Compound; Space group; System; Theory; Remark; Result
Mg2Zn3Se4Te; R3m; -1.2% uniaxial strain along [1-100]; hybrid DFT (HSE06); -; calculated E_gap 1.47 eV
Cu3NbSe2Te2; Cmm2; -; DFT (r2SCAN); -; formation enthalpy -0.49 eV/atom
Pb3SnSTe3; R3m; -2% uniaxial strain along [0001]; DFT-PBEsol; without LO-TO splitting; ω_max(Γ) 181 cm^-1
Hg7S5SeTe; R3m; -; DFT-PBEsol; -; atomic volume 21.6 Å³/atom
ordered GaAs0.8Sb0.2; I-4; -; GFN1-xTB (tight binding); -; atomic volume 25.0 Å³/atom
CsInF3 (cesium indium fluoride); Fm-3m; -; AM05; -; formation enthalpy -2.58 eV/atom
intermetallic Ti2Rh; I4/mmm; -3.6% biaxial strain in the (001) plane, other dimensions held; DFT (r2SCAN); -; "average electron speed at the Fermi level 5.103 10⁵ m/s; strain energy 56.46 meV atom⁻¹; mean biaxial stress (tension positive) -17.89 GPa"
Ga3VO7 (gallium vanadium oxide); R3m; +1% biaxial strain in the (11-20) plane; DFT-PBEsol; -; "lowest ω_opt(Γ) (< 0 if imaginary) 38.55 cm^-1; orientationally averaged electronic relative permittivity ε_r,∞ 4.226; static refractive index n(0) averaged over directions 2.056"
Ca3NiAl3Si2 (calcium nickel aluminum silicide); P-62m; -; OFR2; doubtful; DOS near E_F (about ±0.2 eV) 0.454 states/eV per atom
InAlBAs3; Cm; -; DFT (LDA); doubtful: it includes the strain energy of another functional's geometry; formation enthalpy -0.08 eV/atom
KLi2P; R-3m; -; PBEsol+D3; doubtful: it includes the strain energy of another functional's geometry; formation enthalpy -0.56 eV/atom
Mg2Cd3Se3Te2; R3m; -2.4% uniaxial strain along [0001]; B1WC; -; calculated minimum vertical band gap 1.281 eV
LaScIn2O6 (lanthanum scandium indium oxide); R-3; +0.8% uniaxial strain along [11-20]; DFT (r2SCAN); -; "lowest ω_opt(Γ) (< 0 if imaginary) 104.2 cm^-1; orientationally averaged electronic relative permittivity ε_r,∞ 3.885; static refractive index n(0) averaged over directions 1.971"
Ca2PH; P-3m1; -; DFT-PBEsol; -; m_e* 0.71 m_0
BaAg3Si (barium silver silicide); R3m; -; PBEsol+SOC; doubtful: it includes the strain energy of another functional's geometry; formation enthalpy -0.18 eV/atom
Zn3CdO2SeS; P1; -; SevenNet-0 (machine-learned potential); -; atomic volume 17.8 Å³/atom